* crystalline GaP (F-43m) containing 6.25 Si_Ga impurities per hundred Ga sites (1.5×10²¹ cm⁻³), regular array of uncharged dopant atoms, r2SCAN-optimized cell of the undoped host, site point group -43m: DFT (r2SCAN) (remark: not checked against measurements) mean nearest-neighbour distance of silicon 2.283 Å, Si off-center displacement 0.00 Å, avg. NN bond length of the replaced host atom (undoped) 2.361 Å
* InAlP2 (P-4m2) with Si on 3.12% of the P sites (6.8×10²⁰ cm⁻³), ordered alloy, periodic array of neutral dopants, at the undoped r2SCAN lattice, site symmetry mm2: DFT (r2SCAN) (remark: not checked against measurements) mean nearest-neighbour distance of silicon 2.513 Å, shortest Si nearest-neighbor distance 2.422 Å, maximum nearest-neighbour distance of Si 2.603 Å, Si off-center displacement 0.09 Å, net magnetisation per impurity atom 0.96 Bohr magnetons, avg. NN bond length of the replaced host atom (undoped) 2.463 Å